{"formula": "gas-phase dissociation tBuOH → (CH3)2COH + CH3", "case": "parent molecule: tert-butanol", "xc": "CCSD(T)//ωB97X-D3(BJ)", "remark": "not checked against measurements", "bond dissociation energy (BDE) at 0 K [eV]": 3.65}
{"formula": "the gas-phase dissociation HfCl3Br → HfCl3 + Br", "xc": "ωB97M-V//ωB97X-D3(BJ)", "remark": "not checked against measurements", "bond dissociation energy (BDE) at 0 K [eV]": 4.45}
{"formula": "the gas-phase dissociation SiF2(OMe) → SiF(OMe) + F", "xc": "r2SCAN-D4//ωB97X-D3(BJ)", "remark": "not checked against measurements", "bond dissociation energy (BDE) at 0 K [eV]": 4.75}
{"formula": "gas-phase dissociation Sn(CH2SiMe3)Cl3 → Sn(CH2SiMe3)Cl2 + Cl", "xc": "B2GP-PLYP-D3(BJ)//ωB97X-D3(BJ)", "remark": "not checked against measurements", "bond dissociation energy (BDE) at 0 K [eV]": 3.71}
{"formula": "gas-phase dissociation GeMe2F → GeMe2 + F", "xc": "CCSD(T)//ωB97X-D3(BJ)", "remark": "not checked against measurements; a structure keeps a stray imaginary mode", "bond dissociation energy (BDE) at 0 K [eV]": 4.35}
{"formula": "gas-phase dissociation AlH3(NMe3) → AlH3 + NMe3", "xc": "CCSD(T)//ωB97X-D3(BJ)", "remark": "not checked against measurements", "bond dissociation energy (BDE) at 0 K [eV]": 1.42}
{"formula": "gas-phase dissociation HfCp → Hf + Cp", "xc": "ωB97M-V//ωB97X-D3(BJ)", "remark": "not checked against measurements; an atom's spin-orbit lowering may be too small", "bond dissociation energy (BDE) at 0 K [eV]": 4.20}
{"formula": "gas-phase dissociation Si(vinyl)Cl2 → SiCl2 + C2H3", "xc": "ωB97M-V//ωB97X-D3(BJ)", "remark": "not checked against measurements", "bond dissociation energy (BDE) at 0 K [eV]": 2.23}
{"formula": "gas-phase dissociation TaCl4(NMe2) → TaCl4 + NMe2", "xc": "PBE0-D3(BJ)//ωB97X-D3(BJ)", "remark": "not checked against measurements", "bond dissociation energy (BDE) at 0 K [eV]": 3.16}
{"formula": "the gas-phase dissociation NiCp(allyl) → Ni(allyl) + Cp", "xc": "r2SCAN-D4//ωB97X-D3(BJ)", "remark": "not checked against measurements", "bond dissociation energy (BDE) at 0 K [eV]": 4.20}
{"formula": "gas-phase RhF2 fragmenting into RhF and atomic fluorine", "xc": "PBE0-D3(BJ)//ωB97X-D3(BJ)", "remark": "not checked against measurements", "bond dissociation energy (BDE) at 0 K [eV]": 4.40}
{"formula": "the gas-phase dissociation AsOBr2 → AsBr2 + O", "xc": "ωB97M-V//ωB97X-D3(BJ)", "remark": "not checked against measurements", "bond dissociation energy (BDE) at 0 K [eV]": 3.26}
{"formula": "gas-phase dissociation Zr(CH2SiMe3)Cl3 → Zr(CH2SiMe3)Cl2 + Cl", "xc": "B2GP-PLYP-D3(BJ)//ωB97X-D3(BJ)", "remark": "not checked against measurements", "bond dissociation energy (BDE) at 0 K [eV]": 5.18}
{"formula": "the gas-phase dissociation Ir(EtCp)2 → Ir(EtCp) + EtCp", "xc": "PBE0-D3(BJ)//ωB97X-D3(BJ)", "remark": "not checked against measurements", "bond dissociation energy (BDE) at 0 K [eV]": 4.58}
{"formula": "gas-phase dissociation Zn(EtCp) → Zn + EtCp", "xc": "r2SCAN-D4//ωB97X-D3(BJ)", "remark": "not checked against measurements", "bond dissociation energy (BDE) at 0 K [eV]": 0.66}
{"formula": "cleavage of the CHF2CF2–CF3 bond in gas-phase CF3CF2CHF2", "case": "parent molecule: 1,1,1,2,2,3,3-heptafluoropropane", "xc": "B2GP-PLYP-D3(BJ)//ωB97X-D3(BJ)", "remark": "not checked against measurements", "bond dissociation energy (BDE) at 0 K [eV]": 3.86}
{"formula": "gas-phase dissociation TiCl(NMe2) → TiCl + NMe2", "xc": "B2GP-PLYP-D3(BJ)//ωB97X-D3(BJ)", "remark": "not checked against measurements", "bond dissociation energy (BDE) at 0 K [eV]": 3.63}
{"formula": "gas-phase dissociation SiCpH3 → SiCpH2 + H", "xc": "CCSD(T)//ωB97X-D3(BJ)", "remark": "not checked against measurements", "bond dissociation energy (BDE) at 0 K [eV]": 3.90}
{"formula": "the gas-phase dissociation B(vinyl)3 → B(vinyl)2 + C2H3", "xc": "r2SCAN-D4//ωB97X-D3(BJ)", "remark": "not checked against measurements", "bond dissociation energy (BDE) at 0 K [eV]": 4.04}
{"formula": "gas-phase dissociation GeH2(PMe3) → GeH2 + PMe3", "xc": "PBE0-D3(BJ)//ωB97X-D3(BJ)", "remark": "not checked against measurements", "bond dissociation energy (BDE) at 0 K [eV]": 1.63}
{"formula": "the gas-phase dissociation Zr(NH2)3 → Zr(NH2)2 + NH2", "xc": "B2GP-PLYP-D3(BJ)//ωB97X-D3(BJ)", "remark": "not checked against measurements; a ground state's spin is unsure", "bond dissociation energy (BDE) at 0 K [eV]": 4.56}
{"formula": "gas-phase dissociation ZrCpMe3 → ZrMe3 + Cp", "xc": "PBE0-D3(BJ)//ωB97X-D3(BJ)", "remark": "not checked against measurements", "bond dissociation energy (BDE) at 0 K [eV]": 4.33}
{"formula": "gas-phase dissociation SiF3(NEt2) → SiF3 + NEt2", "xc": "PBE0-D3(BJ)//ωB97X-D3(BJ)", "remark": "not checked against measurements", "bond dissociation energy (BDE) at 0 K [eV]": 4.29}
{"formula": "the gas-phase dissociation V(NMe2)2 → V(NMe2) + NMe2", "xc": "ωB97M-V//ωB97X-D3(BJ)", "remark": "not checked against measurements", "bond dissociation energy (BDE) at 0 K [eV]": 3.16}
{"formula": "cleavage of the FeBr(CO)–CO bond in gas-phase FeBr(CO)2", "xc": "PBE0-D3(BJ)//ωB97X-D3(BJ)", "remark": "not checked against measurements; a ground state's spin is unsure", "bond dissociation energy (BDE) at 0 K [eV]": 0.85}
{"formula": "the gas-phase dissociation AlMe2F → AlMe2 + F", "xc": "PBE0-D3(BJ)//ωB97X-D3(BJ)", "remark": "not checked against measurements", "bond dissociation energy (BDE) at 0 K [eV]": 6.66}
{"formula": "gas-phase PH2(OH) fragmenting into PH(OH) and atomic hydrogen", "xc": "B2GP-PLYP-D3(BJ)//ωB97X-D3(BJ)", "remark": "not checked against measurements", "bond dissociation energy (BDE) at 0 K [eV]": 3.15}
{"formula": "gas-phase dissociation HfCp(OH)3 → HfCp(OH)2 + OH", "xc": "PBE0-D3(BJ)//ωB97X-D3(BJ)", "remark": "not checked against measurements", "bond dissociation energy (BDE) at 0 K [eV]": 5.19}
{"formula": "gas-phase CHF2Br fragmenting into CF2Br and atomic hydrogen", "xc": "r2SCAN-D4//ωB97X-D3(BJ)", "remark": "not checked against measurements", "bond dissociation energy (BDE) at 0 K [eV]": 4.02}
{"formula": "gas-phase SiCl2(OH2) fragmenting into SiCl(OH2) and atomic chlorine", "xc": "B2GP-PLYP-D3(BJ)//ωB97X-D3(BJ)", "remark": "not checked against measurements", "bond dissociation energy (BDE) at 0 K [eV]": 4.40}
{"formula": "gas-phase dissociation GeH3(NMe2) → GeH3 + NMe2", "xc": "B2GP-PLYP-D3(BJ)//ωB97X-D3(BJ)", "remark": "not checked against measurements", "bond dissociation energy (BDE) at 0 K [eV]": 3.06}
{"formula": "gas-phase dissociation butyrolactone → C4H5O2 (SMILES O=C1[CH]CCO1) + H", "case": "parent molecule: γ-butyrolactone", "xc": "CCSD(T)//ωB97X-D3(BJ)", "remark": "not checked against measurements", "bond dissociation energy (BDE) at 0 K [eV]": 4.05}